Calculated properties

compound & space group & case & method & result \\
\hline
HfTi$_{2}$IrAu$_{2}$Al$_{3}$ & Amm2, no. 38 & - & r2SCAN+SOC & volume 16.8 Å³ per atom \\
In$_{2}$GaP$_{2}$As & I$\bar{4}$m2, no. 119 & -1.5% isotropic strain within the (001) plane & r2SCAN50 & calculated band gap 3.49 eV \\